- InGaZnO$_4$ (amorphous, quench rate = 270 K/ps), O atom (bonded to 2 In and 1 Ga at 1.84 to 2.14 Å), defect-free, quenched sample 5: LAK on r2SCAN geometries (remark: such values missed their lab check; a learned potential made the glass) ¹⁷O NMR quadrupolar coupling parameter C_Q 5.66 MHz
- amorphous In-Ga-Zn oxide (In:Ga:Zn = 5:1:3), O atom (bonded to 3 In and 1 Zn; 3.26 Å from the defect) at an O vacancy holding two H (charge +2; as one H on metal and a hydroxyl; the missing O was bonded to 3 In and 1 Zn; nearest metals In at 2.1 Å, In at 2.1 Å, In at 2.6 Å, Zn at 2.7 Å and In at 3.6 Å): HSE06 on r2SCAN geometries (remark: such values missed their lab check; a learned potential made the glass; includes a lasting rearrangement of the glass) ¹⁷O NMR quadrupolar coupling parameter C_Q -2.26 MHz
- amorphous mixed oxide of indium, gallium and zinc in the atomic proportions 2:2:1, O atom (bonded to 1 In, 1 Ga and 1 Zn; 2.99 Å from the defect) at interstitial H (charge -1; as a hydroxyl; nearest metals Ga at 2.3 Å, In at 2.5 Å, In at 2.7 Å, In at 2.9 Å and Zn at 3.2 Å): LAK on r2SCAN geometries (remark: such values missed their lab check; a learned potential made the glass; metals trap two of the electrons, and in HSE06 such forms are almost never as stable as charge +1) ¹⁷O NMR quadrupolar coupling parameter C_Q 3.76 MHz
- amorphous mixed oxide of indium, gallium and zinc in the atomic proportions 1:3:2, O atom (bonded to 2 Ga and 1 Zn; 2.72 Å from the defect) at an O vacancy holding two H (charge +2; as one H on metal and a hydroxyl; the missing O was bonded to 2 Ga and 1 Zn; nearest metals Ga at 1.7 Å, Zn at 1.9 Å, Ga at 2.5 Å, Ga at 3.1 Å and In at 3.5 Å): r²SCAN (remark: such values missed their lab check; a learned potential made the glass) ¹⁷O NMR quadrupolar coupling parameter C_Q 5.74 MHz, electric-field-gradient (EFG) asymmetry η 0.67
- amorphous In-Ga oxide (In:Ga = 1:5), O atom (bonded to 2 In and 2 Ga; 2.88 Å from the defect) at an O vacancy holding one H (charge -1; as H on metal; the missing O was bonded to 1 In and 2 Ga; nearest metals Ga at 1.9 Å, In at 2.0 Å, Ga at 2.4 Å, Ga at 3.4 Å and Ga at 3.6 Å): LAK on r2SCAN geometries (remark: such values missed their lab check; a learned potential made the glass; metals trap two of the electrons, and in HSE06 such forms are almost never as stable as charge +1) ¹⁷O NMR quadrupolar coupling parameter C_Q -2.43 MHz
- amorphous In-Ga-Zn oxide (In:Ga:Zn = 3:1:1), O atom (bonded to 3 In and 1 Ga; 3.86 Å from the defect) at interstitial H (charge +1; as a hydroxyl; nearest metals In at 2.6 Å, Zn at 2.7 Å, In at 2.7 Å, Ga at 2.7 Å and In at 2.8 Å): r²SCAN (remark: such values missed their lab check; a learned potential made the glass) ¹⁷O NMR quadrupolar coupling parameter C_Q 3.15 MHz, electric-field-gradient (EFG) asymmetry η 0.50
- amorphous In-Zn oxide (In:Zn = 2:1), O atom (bonded to 1 In and 2 Zn at 1.88 to 2.10 Å), defect-free, quenched sample 1: r²SCAN (remark: such values missed their lab check; a learned potential made the glass) ¹⁷O NMR quadrupolar coupling parameter C_Q 4.15 MHz, electric-field-gradient (EFG) asymmetry η 0.74
- amorphous mixed oxide of indium, gallium and zinc in the atomic proportions 1:4:1, O atom (bonded to 3 Ga; 3.38 Å from the defect) at an O vacancy (charge 0; the missing O was bonded to 1 In and 2 Ga; nearest metals Ga at 1.6 Å, Ga at 1.7 Å, In at 2.0 Å, Ga at 3.0 Å and Ga at 3.3 Å): HSE06 on r2SCAN geometries (remark: such values missed their lab check; a learned potential made the glass) ¹⁷O NMR quadrupolar coupling parameter C_Q 6.57 MHz
- amorphous In-Zn oxide (In:Zn = 1:5), O atom (bonded to 1 In and 3 Zn; 2.88 Å from the defect) at an O vacancy holding two H (charge 0; as two H on metals; the missing O was bonded to 1 In and 3 Zn; nearest metals Zn at 2.0 Å, Zn at 2.1 Å, In at 2.4 Å, Zn at 2.6 Å and Zn at 2.6 Å): LAK on r2SCAN geometries (remark: such values missed their lab check; a learned potential made the glass) ¹⁷O NMR quadrupolar coupling parameter C_Q -3.44 MHz
- amorphous mixed oxide of indium, gallium and zinc in the atomic proportions 1:2:1, O atom (bonded to 1 In, 1 Ga and 2 Zn at 1.91 to 2.25 Å), defect-free, quenched sample 1: r²SCAN (remark: such values missed their lab check; a learned potential made the glass) ¹⁷O NMR quadrupolar coupling parameter C_Q 1.99 MHz, electric-field-gradient (EFG) asymmetry η 0.45
- amorphous In-Ga-Zn oxide (In:Ga:Zn = 10:1:1), O atom (bonded to 4 In; 2.90 Å from the defect) at interstitial H (charge -1; as a hydroxyl; nearest metals Zn at 2.5 Å, In at 2.6 Å, In at 2.7 Å, In at 3.4 Å and In at 3.6 Å): HSE06 on r2SCAN geometries (remark: such values missed their lab check; a learned potential made the glass; it may ionize in a larger cell; metals trap two of the electrons, and in HSE06 such forms are almost never as stable as charge +1; includes a lasting rearrangement of the glass) ¹⁷O NMR quadrupolar coupling parameter C_Q 1.79 MHz
- amorphous In-Ga oxide (In:Ga = 1:1), O atom (bonded to 1 In and 3 Ga; 3.99 Å from the defect) at interstitial H (charge +1; as a hydroxyl; nearest metals Ga at 2.4 Å, In at 2.7 Å, Ga at 2.8 Å, In at 2.9 Å and In at 3.1 Å): HSE06 on r2SCAN geometries (remark: such values missed their lab check; a learned potential made the glass; includes a lasting rearrangement of the glass) ¹⁷O NMR quadrupolar coupling parameter C_Q -3.45 MHz
- amorphous Ga-Zn mixed oxide with a molar Ga-to-Zn ratio of 2:1, O atom (bonded to 2 Ga and 1 Zn; 3.87 Å from the defect) at an O vacancy holding one H (charge -1; as H on metal; the missing O was bonded to 3 Ga; nearest metals Ga at 1.4 Å, Ga at 1.6 Å, Ga at 2.2 Å, Ga at 3.4 Å and Zn at 3.4 Å): HSE06 on r2SCAN geometries (remark: such values missed their lab check; a learned potential made the glass; metals trap two of the electrons, and in HSE06 such forms are almost never as stable as charge +1) ¹⁷O NMR quadrupolar coupling parameter C_Q 5.28 MHz
- amorphous In-Ga-Zn oxide (In:Ga:Zn = 2:1:2), O atom (bonded to 3 In and 1 Ga; 3.74 Å from the defect) at an O vacancy (charge +2; the missing O was bonded to 2 In and 1 Zn; nearest metals In at 2.3 Å, In at 2.4 Å, Zn at 2.8 Å, In at 2.8 Å and In at 3.1 Å): r²SCAN (remark: such values missed their lab check; a learned potential made the glass) ¹⁷O NMR quadrupolar coupling parameter C_Q -2.37 MHz, electric-field-gradient (EFG) asymmetry η 0.28
- amorphous In-Ga-Zn oxide (In:Ga:Zn = 1:1:2), O atom (bonded to 1 In and 3 Zn; 2.71 Å from the defect) at interstitial H (charge -1; as H on metal; nearest metals Zn at 1.7 Å, In at 2.1 Å, Zn at 2.3 Å, Ga at 2.6 Å and In at 3.2 Å): LAK on r2SCAN geometries (remark: such values missed their lab check; a learned potential made the glass; usually not the lowest form at this charge) ¹⁷O NMR quadrupolar coupling parameter C_Q -2.69 MHz
- amorphous In-Ga-Zn oxide (In:Ga:Zn = 2:1:1), O atom (bonded to 3 In and 1 Ga; to 2 In and 1 Ga without the defect; 3.04 Å from the defect) at an O vacancy holding one H (charge -1; as H on metal; the missing O was bonded to 3 In and 1 Zn; nearest metals Ga at 1.6 Å, In at 1.7 Å, In at 2.4 Å, Zn at 3.0 Å and In at 3.6 Å): r²SCAN (remark: such values missed their lab check; a learned potential made the glass; metals trap two of the electrons, and in HSE06 such forms are almost never as stable as charge +1) ¹⁷O NMR quadrupolar coupling parameter C_Q 4.09 MHz, electric-field-gradient (EFG) asymmetry η 0.70
- amorphous mixed oxide of indium, gallium and zinc in the atomic proportions 1:1:4, O atom (neighbours Zn at 1.94 Å (which has 4 O), Zn at 2.07 Å (4 O), Zn at 2.10 Å (4 O), In at 2.18 Å (4 O); 1.91 Å from the defect) at an O vacancy holding one H (charge -1; as H on metal; the missing O was bonded to 4 Zn; nearest metals Zn at 1.9 Å, Zn at 2.1 Å, Zn at 2.1 Å, Zn at 2.8 Å and Zn at 3.0 Å): HSE06 on r2SCAN geometries (remark: such values missed their lab check; a learned potential made the glass; it may ionize in a larger cell; metals trap two of the electrons, and in HSE06 such forms are almost never as stable as charge +1; the sign means little, as η is near 1) ¹⁷O NMR quadrupolar coupling parameter C_Q -3.19 MHz, electric-field-gradient (EFG) asymmetry η 0.93
- amorphous mixed oxide of indium, gallium and zinc in the atomic proportions 3:1:2, O atom (bonded to 3 In and 1 Zn; 3.46 Å from the defect) at an O vacancy holding one H (charge +1; as H on metal; the missing O was bonded to 1 In, 1 Ga and 2 Zn; nearest metals Zn at 2.0 Å, Zn at 2.0 Å, In at 2.5 Å, Ga at 2.9 Å and Ga at 3.2 Å): LAK on r2SCAN geometries (remark: such values missed their lab check; a learned potential made the glass) ¹⁷O NMR quadrupolar coupling parameter C_Q -2.14 MHz
- amorphous In-Ga-Zn oxide (In:Ga:Zn = 4:2:3), O atom (bonded to 1 In and 2 Ga; 3.72 Å from the defect) at interstitial H (charge -1; as H on metal; nearest metals In at 1.9 Å, In at 2.1 Å, In at 3.0 Å, Zn at 3.3 Å and Ga at 3.6 Å): HSE06 on r2SCAN geometries (remark: such values missed their lab check; a learned potential made the glass; usually not the lowest form at this charge) ¹⁷O NMR quadrupolar coupling parameter C_Q 5.23 MHz
- amorphous mixed oxide of indium, gallium and zinc in the atomic proportions 1:3:6, O atom (bonded to 1 Ga and 3 Zn; 1.57 Å from the defect) at an O vacancy (charge +2; the missing O was bonded to 1 Ga and 3 Zn; nearest metals Zn at 2.1 Å, Ga at 2.3 Å, Zn at 2.5 Å, Zn at 2.6 Å and Zn at 3.1 Å): r²SCAN (remark: such values missed their lab check; a learned potential made the glass; includes a lasting rearrangement of the glass) ¹⁷O NMR quadrupolar coupling parameter C_Q 2.93 MHz, electric-field-gradient (EFG) asymmetry η 0.17
- Ga$_2$O$_3$ in the amorphous state, O atom (bonded to 3 Ga; 2.98 Å from the defect) at an O vacancy (charge 0; the missing O was bonded to 3 Ga; nearest metals Ga at 1.3 Å, Ga at 1.8 Å, Ga at 1.9 Å, Ga at 3.2 Å and Ga at 3.4 Å): LAK on r2SCAN geometries (remark: such values missed their lab check; a learned potential made the glass; includes a lasting rearrangement of the glass) ¹⁷O NMR quadrupolar coupling parameter C_Q 5.68 MHz
- amorphous In-Ga oxide (In:Ga = 1:2), O atom (bonded to 3 Ga at 1.83 to 2.06 Å), defect-free, quenched sample 2: LAK on r2SCAN geometries (remark: such values missed their lab check; a learned potential made the glass) ¹⁷O NMR quadrupolar coupling parameter C_Q 4.81 MHz
- amorphous In-Ga mixed oxide with a molar In-to-Ga ratio of 3:1, O atom (bonded to 4 In; 3.26 Å from the defect) at interstitial H (charge +1; as a hydroxyl; nearest metals In at 2.6 Å, In at 2.6 Å, Ga at 2.8 Å, In at 2.8 Å and In at 3.2 Å): HSE06 on r2SCAN geometries (remark: such values missed their lab check; a learned potential made the glass; includes a lasting rearrangement of the glass) ¹⁷O NMR quadrupolar coupling parameter C_Q 1.99 MHz
- amorphous mixed oxide of indium, gallium and zinc in the atomic proportions 4:1:1, O atom (bonded to 4 In; to 3 In without the defect; 3.56 Å from the defect) at an O vacancy (charge +2; the missing O was bonded to 3 In and 1 Zn; nearest metals Zn at 2.1 Å, In at 2.4 Å, In at 2.7 Å, In at 2.8 Å and Ga at 3.2 Å): LAK on r2SCAN geometries (remark: such values missed their lab check; a learned potential made the glass; includes a lasting rearrangement of the glass) ¹⁷O NMR quadrupolar coupling parameter C_Q -1.25 MHz